First-principles data

Calculations on ordered SnS<sub>1.5</sub>Te<sub>0.25</sub>Se<sub>0.25</sub> in Cm, #8 with PET-OMAD-S (machine-learned potential) yield a K<sub>0</sub> of 38 GPa. With SevenNet-l3i5 (machine-learned potential), we obtain for InSc<sub>5</sub>N<sub>6</sub> in C2/m, #12 a K<sub>0</sub> of 190 GPa. With PET-OMat-S (machine-learned potential), we obtain for Cd3Mn2ZnO6 in Cm a K<sub>0</sub> of 100 GPa. Calculations on Y4P3N in Pm-3m with GGA-PBE yield a K<sub>0</sub> of 93 GPa. Calculations on ordered Ga<sub>0.6</sub>Al<sub>0.4</sub>As<sub>0.2</sub>Sb<sub>0.8</sub> in Imm2, #44 with GGA-PBEsol yield a K<sub>0</sub> of 55 GPa. With GGA-PBE, we obtain for SnAlMg<sub>6</sub> in P-6m2, #187 a K<sub>0</sub> of 43 GPa. Calculations on ordered In<sub>0.6</sub>Ga<sub>0.4</sub>P<sub>0.6</sub>As<sub>0.4</sub> in R3m, #160 with PET-OMat-S (machine-learned potential) yield a K<sub>0</sub> of 58 GPa. Calculations on BaSrGa3Al in P3m1 with PET-OMAD-S (machine-learned potential) yield a K<sub>0</sub> of 39 GPa. Calculations on TaTiSiGe in Pmm2, #25 with GGA-PBE yield a K<sub>0</sub> of 151 GPa. Calculations on SnSi<sub>6</sub>C<sub>7</sub> in R3m, #160 with PET-OMat-S (machine-learned potential) yield a K<sub>0</sub> of 186 GPa. Calculations on fcc Ac with GGA-PBEsol yield a K<sub>0</sub> of 26 GPa. With MACE-MPA-0 (machine-learned potential), we obtain for PtRbCsCl<sub>6</sub> in F-43m, #216 a K<sub>0</sub> of 9 GPa. Calculations on ordered InP<sub>0.2</sub>As<sub>0.8</sub> in I-4m2, #119 with GGA-PBEsol yield a K<sub>0</sub> of 58 GPa. Calculations on Ni2GeSi in P21/m with PET-OMat-S (machine-learned potential) yield a K<sub>0</sub> of 146 GPa. With GGA-PBEsol, we obtain for WNbC in P3m1, #156 a K<sub>0</sub> of 283 GPa. Calculations on Ni<sub>2</sub>CoFe<sub>3</sub> in Pmmm, #47 with PET-OMat-S (machine-learned potential) yield a K<sub>0</sub> of 157 GPa.